- SiO<sub>2</sub>-covered Si(001) (model #3), Si atom (bonded to 4 Si at 2.35 to 2.48 Å; 2.2 Å from the defect's centre; 7.6 Å into the Si from the interface) at a Si vacancy (charge -1; spin moment 1 μB; 8.8 Å into the Si from the interface) in a stack: PBEsol ΔSCF on HSE06 geometries (remark: atoms' shifts narrowly missed their lab check; one small model of the interface; atoms move off their sites; the frozen core made Si's shifts 12% too large in test molecules) initial-state component of the Si 2p CLS vs. the same atom in the defect-free cell -0.28 eV, ΔE<sub>B</sub>^final(Si 2p), screening term only, vs. the same atom without the defect -0.12 eV